First-principles data

Calculations on P-3m1 PtS2(0001) on P63mc InN(0001)A with r2SCAN+rVV10 with HSE06 band edges yield a valence band offset ΔEv (positive if lower in InN) of 0.91 eV and a conduction band offset ΔEc (positive if lower in InN) of 1.43 eV.